First-principles data

At the r2SCAN on r2SCAN+rVV10 geometries level, a surface O atom (bonded to 3 Hf, and to B of the adsorbate; 3.0 Å below the adsorbate-free surface's top heavy atom) beside intact adsorbed BCl3 on non-crystalline HfO2 carrying 6.7 fluorine atoms per nm² of surface (coverage 0.84 per nm²) (remark: one small patch, and a learned potential made the glass; the surface is metastable, as it has a lower form) shows a Bader charge of O (ground state) of -1.51 e and a Bader charge of O (with the core hole, counting its charge) of -0.91 e.
At the r2SCAN on r2SCAN+rVV10 geometries level, a surface O atom (bonded to 3 Zn, and to Ti of the adsorbate; 1.1 Å below the adsorbate-free surface's top heavy atom; one of 3 alike) beside the adsorbed product of the step TiCl3* → TiCl2* + Cl* (earlier: TiCl4 dissociates at its bond to Cl) on unfunctionalized (10-10) face of ZnO in the wurtzite structure (coverage 0.75 per nm²) (remark: the product may have lower forms) shows a Bader charge of O (ground state) of -1.26 e, a Bader charge of O (with the core hole, counting its charge) of -0.81 e and a range of the initial-state O 1s shifts over the like atoms (highest less lowest) of 0.39 eV.
At the r2SCAN on r2SCAN+rVV10 geometries level, an O atom (in C4H10AlO3; bonded to 2 O) of the adsorbed product of the step O-AlEt2* + O3 → O-AlEt(CH2CH2-OOOH)* (earlier: AlEt3 monomer binds at O-H and loses Et as C2H6) on hydroxylated alpha-phase Al2O3 (0001) with 15.3 × 10¹⁴ bridging OH groups per cm² (coverage 0.73 per nm²) (remark: the product may have lower forms; less sure, as electrons probably drifted into a level that the hole pulls down) shows a Bader charge of O (with the core hole, counting its charge) of 0.02 e and an adsorbate's gain of Bader electrons with the core hole (which overstates the charge transfer) of 0.24.
According to r²SCAN, P on Si's site next to a vacancy of O in HfSiO4 (I41/amd) (charge +1) has a Bader charge of O (one atom 1.8 Å from the defect's centre) of -1.47 e, a Bader charge of O (mean over 2 atoms 2.1 Å from the defect's centre) of -1.45 e, a Bader charge of Hf (one atom 2.6 Å from the defect's centre) of 2.71 e, a Bader charge of Hf (one atom 2.8 Å from the defect's centre) of 2.69 e, a Bader charge of O (mean over 2 atoms 2.9 Å from the defect's centre) of -1.48 e and a Bader charge of O (mean over 3 atoms 3.0 Å from the defect's centre) of -1.48 e.
According to r2SCAN on r2SCAN+rVV10 geometries, an O atom (in C5HF6O2; bonded to C, and to In of the surface; one of 2 alike) of reacted hexafluoroacetylacetone (enol) (split into C5HF6O2 (on In) and H (on O)) on fluorinated bixbyite In2O3(111) with a bridging fluorine density of 3.4 × 10¹⁴ cm⁻² (coverage 0.56 per nm²) (remark: other products may be lower) has a Bader charge of O (ground state) of -1.21 e, a Bader charge of O (with the core hole, counting its charge) of -0.74 e, an adsorbate's gain of Bader electrons with the core hole (which overstates the charge transfer) of 0.19 and a range of the initial-state O 1s shifts over the like atoms (highest less lowest) of 0.06 eV.
According to r2SCAN on r2SCAN+rVV10 geometries, an O atom (in CH3O3S; bonded to S; one of 2 alike) of reacted MeSO3H (split into CH3O3S (on Cu) and H (on O)) on bare Cu2O (111) substrate (coverage 0.81 per nm²) (remark: another termination may be more stable; the surface is metastable, as it has a lower form; includes a rearrangement of the slab; other products may be lower) has a Bader charge of O (ground state) of -1.35 e, a Bader charge of O (with the core hole, counting its charge) of -0.77 e, an adsorbate's gain of Bader electrons with the core hole (which overstates the charge transfer) of 0.16 and a range of the initial-state O 1s shifts over the like atoms (highest less lowest) of 0.16 eV.
According to r2SCAN on r2SCAN+rVV10 geometries, an O atom (in a molecule with no bond to the surface; bonded to C and Si; accepting 2 H bonds from O) of intact adsorbed SiMe3(OEt) on Si(100)-(2×1) with one OH and one H coadsorbed on each dimer in a non-alternating arrangement along the row (coverage 0.85 per nm²) (remark: the surface is metastable, as it has a lower form) has a Bader charge of O (ground state) of -1.39 e, a Bader charge of O (with the core hole, counting its charge) of -0.81 e and an adsorbate's gain of Bader electrons with the core hole (which overstates the charge transfer) of 0.10.
According to r²SCAN, a Sc–Ge defect pair (Sc(Zr)–Ge(Zr)) in baddeleyite (zirconia) (charge -1, atom: O with 1 Ge at 1.91 Å, 2 Zr at 2.22 to 2.26 Å and 1 Sc at 2.67 Å, 1.9 Å from the defect) has a Bader charge of O (ground state) of -1.31 e and a change in the Bader charge of O (from the perfect crystal) of 0.05 e.
At the r2SCAN on r2SCAN+rVV10 geometries level, a surface O atom (bonded to H and Si, and to Ga of the adsorbate; 0.1 Å above the adsorbate-free surface's top heavy atom) beside intact adsorbed Ga(tBu)3 on α-cristobalite SiO2 (101) with silanol number αOH = 4.9 nm⁻² (single silanols) (coverage 0.61 per nm²) shows a Bader charge of O (ground state) of -1.49 e and a Bader charge of O (with the core hole, counting its charge) of -1.04 e.
According to r²SCAN, Si on La's site next to a vacancy of O in hexagonal La2O3 (P-3m1) (charge +3, on the O site with 6 La at 2.73 Å and the O site with 4 La at 2.37 to 2.45 Å, atom: O with 1 Si at 1.68 Å and 3 La at 2.45 to 2.51 Å, 1.7 Å from the defect) has a Bader charge of O (ground state) of -1.54 e and a change in the Bader charge of O (from the perfect crystal) of -0.18 e.
At the r²SCAN level, interstitial O in niobium carbide (Fm-3m, cubic) (most stable site, O takes a site of C and pushes that atom out, O next to 6 Nb and 1 C, host C displaced off the lattice sites) shows a Bader charge of O of -1.37 e and a Bader volume of O of 10.7 Å³.
According to r2SCAN on r2SCAN+rVV10 geometries, an O atom (in CH3O; bonded to C, and to Ga of the surface) of the adsorbed product of the step MeOH → OMe* + H* (MeOH dissociates at a bond to H) on bare GaAs (110) substrate (coverage 0.74 per nm²) (remark: the product may have lower forms) has a Bader charge of O (ground state) of -1.19 e, a Bader charge of O (with the core hole, counting its charge) of -0.71 e and an adsorbate's gain of Bader electrons with the core hole (which overstates the charge transfer) of 0.30.
According to r²SCAN, a Zr–Si defect pair (Zr(Y)–Si(Y)) in C-type yttrium oxide (charge 0, on the Y site with 6 O at 2.25 to 2.33 Å) has a Bader charge of O (one atom 2.0 Å from the defect's centre) of -1.39 e, a Bader charge of O (mean over 2 atoms 2.1 Å from the defect's centre) of -1.59 e, a Bader charge of O (one atom 2.2 Å from the defect's centre) of -1.38 e, a Bader charge of O (one atom 2.6 Å from the defect's centre) of -1.59 e, a Bader charge of O (one atom 3.0 Å from the defect's centre) of -1.42 e and a Bader charge of Y (one atom 3.1 Å from the defect's centre) of 2.22 e.
According to r2SCAN on r2SCAN+rVV10 geometries, a surface O atom (bonded to Ti, and to Ti of the adsorbate; 0.5 Å below the adsorbate-free surface's top heavy atom) beside the adsorbed product of the step O-H* + TiBr4 → O-TiBr3* + HBr on hydroxylated anatase TiO2(001) surface (4.7 terminal OH/nm²) (coverage 0.78 per nm²) (remark: the real surface's full reconstruction is left out; the product may have lower forms) has a Bader charge of O (ground state) of -1.08 e and a Bader charge of O (with the core hole, counting its charge) of -0.71 e.
According to r²SCAN, interstitial O (O(i)) diffusion in rhenium (P63/mmc, hexagonal) (at the highest saddle for diffusion along [001], O next to 3 Re) has a Bader charge of O of -1.07 e and a Bader volume of O of 7.2 Å³.
According to r²SCAN, a H–Ti defect pair (H(i)–Ti(Hf)) in HZO (Pc, monoclinic) (polar orthorhombic phase, Hf and Zr in alternate (001) planes, charge +1) has a Bader charge of O (one atom 1.2 Å from the defect's centre) of -1.33 e, a Bader charge of O (one atom 1.7 Å from the defect's centre) of -1.29 e, a Bader charge of O (one atom 1.9 Å from the defect's centre) of -1.28 e, a Bader charge of O (mean over 2 atoms 2.7 Å from the defect's centre) of -1.29 e, a Bader charge of O (one atom 2.8 Å from the defect's centre) of -1.28 e and a Bader charge of O (one atom 3.0 Å from the defect's centre) of -1.29 e.
According to r²SCAN, a F–Al defect pair (F(O)–Al(Ge)) in argutite (germanium dioxide) (charge 0) has a Bader charge of O (one atom 1.9 Å from the defect's centre) of -1.38 e, a Bader charge of O (mean over 2 atoms 2.1 Å from the defect's centre) of -1.37 e, a Bader charge of O (one atom 2.2 Å from the defect's centre) of -1.39 e, a Bader charge of Ge (one atom 2.3 Å from the defect's centre) of 2.59 e, a Bader charge of O (one atom 2.8 Å from the defect's centre) of -1.40 e and a Bader charge of Ge (one atom 2.8 Å from the defect's centre) of 2.58 e.
At the r2SCAN on r2SCAN+rVV10 geometries level, an O atom (in O2; bonded to O, and to Si of the surface) of reacted O3 (split into O2 (on Si) and H2NO (with NH2 from the slab, with no bond to the surface)) on amorphous Si2N2O surface bearing 1.7 NH2, 3.4 OH and 3.4 NH nm⁻² (coverage 0.85 per nm²) (remark: one small patch, and a learned potential made the glass; the surface is metastable, as it has a lower form; other products may be lower) shows a Bader charge of O (ground state) of -0.80 e, a Bader charge of O (with the core hole, counting its charge) of -0.46 e and an adsorbate's gain of Bader electrons with the core hole (which overstates the charge transfer) of 0.35.
At the r2SCAN on r2SCAN+rVV10 geometries level, a surface O atom (bonded to 5 Mg, and to Al of the adsorbate; 0.3 Å above the adsorbate-free surface's top heavy atom) beside intact adsorbed AlMe2(OiPr) on bare MgO(100) (coverage 0.71 per nm²) shows a Bader charge of O (ground state) of -1.71 e and a Bader charge of O (with the core hole, counting its charge) of -0.98 e.
According to r²SCAN, a P–La defect pair (P(Si)–La(Zr)) in zircon (ZrSiO4) (charge -2) has a Bader charge of O (one atom 0.5 Å from the defect's centre) of -1.47 e, a Bader charge of O (one atom 2.2 Å from the defect's centre) of -1.47 e, a Bader charge of O (one atom 2.4 Å from the defect's centre) of -1.46 e, a Bader charge of O (one atom 2.7 Å from the defect's centre, the lower in value of 2 sorts there) of -1.51 e, a Bader charge of O (one atom 2.7 Å from the defect's centre, the higher in value of 2 sorts there) of -1.19 e and a Bader charge of O (one atom 3.0 Å from the defect's centre) of -1.44 e.
At the r²SCAN level, an added O atom (bonded to 1 Hf at 2.07 Å and 4 Ta at 2.16 to 2.64 Å; 0.9 Å outside the electrode's outer plane) at O on N's site (0.9 Å outside the electrode's outer plane) in a stack of TaN(001)/a-HfO2/TaN(001) (+4.8 O/nm²) (remark: one small model of the interface; the stack has a lower, rebuilt form) shows a Bader charge of O (ground state) of -1.33 e.
According to r2SCAN on r2SCAN+rVV10 geometries, an O atom (in O4Ru; bonded to Ru) of reacted RuO4 (inserted into a surface bond) on Ge(100)-(2×1) with the dangling bond of every dimer atom saturated by one Cl (coverage 0.78 per nm²) (remark: other products may be lower) has a Bader charge of O (ground state) of -0.56 e.
At the r2SCAN on r2SCAN+rVV10 geometries level, an O atom (bonded to C and Ti; one of 2 alike) of intact adsorbed Ti(OiPr)4 on bare C54-TiSi2(001) (coverage 0.64 per nm²) (remark: the thin slab distorts; the surface is metastable, as it has a lower form) shows a Bader charge of O (ground state) of -1.17 e, a Bader charge of O (with the core hole, counting its charge) of -0.72 e and an adsorbate's gain of Bader electrons with the core hole (which overstates the charge transfer) of 0.65.
At the r2SCAN on r2SCAN+rVV10 geometries level, an O atom (bonded to H and C) of intact adsorbed acetic acid on bare β-Si3N4(10-10) (coverage 0.76 per nm²) (remark: at best metastable, as a reacted form is lower; a bond of the surface opens) shows a Bader charge of O (ground state) of -1.18 e, a Bader charge of O (with the core hole, counting its charge) of -0.70 e and an adsorbate's gain of Bader electrons with the core hole (which overstates the charge transfer) of 0.20.
According to r²SCAN, a Zr–Zr defect pair (Zr(Sc)–Zr(Sc)) in bixbyite scandium oxide (charge -2, on the Sc site with 6 O at 2.08 to 2.16 Å) has a Bader charge of O (one atom 1.4 Å from the defect's centre) of -1.39 e, a Bader charge of O (one atom 2.6 Å from the defect's centre) of -1.39 e, a Bader charge of Sc (one atom 2.7 Å from the defect's centre) of 1.98 e, a Bader charge of O (mean over 3 atoms 2.8 Å from the defect's centre) of -1.38 e, a Bader charge of O (mean over 2 atoms 2.9 Å from the defect's centre) of -1.42 e and a Bader charge of Sc (one atom 2.9 Å from the defect's centre) of 1.91 e.